- bixbyite Sc2O3, K_{i}, in the lowest-energy configuration along its migration path: DFT-PBEsol (remark: a rival form or path lies close; not checked against measurements) V_rel (q = +1, EF = VBM) 16.2 Å^3, ΔV_rel (q = +1, EF = EC) 17.2 Å^3
- 4H-SiC in P63mc, Si on C's site next to vanadium (V, which isn't a vacancy) on Si's site, 4H polytype, charge -1, spin 1, on the quasi-cubic site of C and the quasi-cubic site of Si, about C3v symmetry, nucleus: Si with 4 C at 1.83 to 1.94 Å and 1 V at 2.64 Å, 2.64 Å from the atom with the most spin, mean of 3 alike: PBEsol on HSE06 geometries (remark: the isotropic part lacks core polarization) ²⁹Si isotropic hyperfine coupling constant -12.6 MHz, silicon-29 dipolar hyperfine coupling constant (A∥ − A_iso)/2 -0.23 MHz
- amorphous indium zinc oxide with an atomic In:Zn ratio of 1:5, O atom (neighbours Zn at 1.87 Å (which has 4 O), Zn at 1.89 Å (4 O), Zn at 1.89 Å (4 O)), defect-free cell from quench 1, reconstructed into a lower-energy geometry, 1 eV spectral smearing, energy scale anchored to the experimental peak of ZnO: r2SCAN with a full core hole (remark: not checked against measurements; a learned potential made the glass) σ_peak (O K-edge absorption, 1st of 4 peaks) 0.88 Mb, maximum cross-section σ_max of O K-edge absorption peak 2 of 4 0.74 Mb, O K-edge absorption cross section at the 3rd of 4 peaks 0.45 Mb, σ_peak (O K-edge, peak 4 of 4) 0.51 Mb
- WSi2 in I4/mmm, Y_{W}, element-rich limits at μi = μi(pure element) or where a vacancy formation energy reaches zero, other compounds neglected: PBEsol on r2SCAN geometries (remark: not checked against measurements; may not be converged with the cell's size) dissolution energy of Y from bulk Y (W-rich) 2.54 eV, dissolution energy of Y from bulk Y (Si-rich) 1.21 eV
- gas-phase dissociative electron attachment e⁻ + GeCl3(hfac) → GeCl2(hfac)⁻ (rearranged) + Cl, hfac: hexafluoroacetylacetonato: r2SCAN-D4//ωB97X-D3(BJ) (remark: not checked against measurements) 0 K thermochemical limit for the reaction -0.67 eV
- gaseous SbOF2, name: difluorooxoantimony: G0W0@ωB97X-D3(BJ)//ωB97X-D3(BJ) (remark: not checked against measurements) binding energy of occupied level 1 counted down from the HOMO, degenerate levels counted once 12.0 eV, binding energy of occupied level 2 counted down from the HOMO, degenerate levels counted once 12.1 eV, binding energy of occupied level 3 counted down from the HOMO, degenerate levels counted once 12.5 eV, binding energy of occupied level 4 counted down from the HOMO, degenerate levels counted once 13.3 eV, binding energy of occupied level 5 counted down from the HOMO, degenerate levels counted once 14.4 eV, binding energy of occupied level 6 counted down from the HOMO, degenerate levels counted once 14.4 eV
- ZnSe, Ca_{Zn}: DFT-r2SCAN QTAIM charge of the Ca atom with the defect in the 0 charge state 1.46 e
- gaseous SbCl3(NMe3)⁺, doublet, in loosely held pieces, cation of: trichloro(trimethylamine)antimony: ωB97X-D3(BJ) shortest antimony–chlorine distance 2.331 Å, R_Sb–N 4.453 Å
- Ta in P42/mnm, Ag on Ta's site, the lowest of the inequivalent sites: optB86b-vdW on r2SCAN geometries (remark: not checked against measurements) solution energy of Ag relative to bulk Ag 0.63 eV
- the gas-phase abstraction Cu(P(CH3)3)(acac) + O → Cu(P(CH2)(CH3)2)(acac) + OH, acac: acetylacetonate: ωB97X-D3(BJ) ΔS‡(298 K, 1 bar) from separated reactants on the triplet surface -143.0 J/(mol K), zero-point energy contribution to the activation enthalpy relative to the separated reactants on the triplet pathway -10.8 kJ mol⁻¹
- the aqueous oxidation of the Si-H bond of Si(SiH3)3-H (a cluster model of silicon) by H2O2, 6 further explicit waters, etchant at 1 mol/L, one-step oxidation: ωB97M-V/C-PCM//B3LYP-D4 (remark: this method missed its lab check) Gibbs free energy of the reactant complex relative to the separated reactants at 25 °C 38.2 kJ mol⁻¹, transition-state free energy relative to infinitely separated reactants at 25 °C (Si–O and H–O bonds form as Si–H and O–O bonds break) 152.0 kJ mol⁻¹, G(product complex) − G(separated reactants) at 25 °C -372.4 kJ mol⁻¹
- bare hexagonal La2O3(0001) after exchange of 0.8 O/nm², each for 2 F, surface area of 1.20 nm² per cell: r2SCAN+rVV10 (remark: from a provisional projection) initial mean ICOHP of intact La–O backbonds, surface La later bonded to 1 added F -3.12 eV, mean ICOHP per intact La–O back bond in the modified surface, surface La carrying 1 added F -3.18 eV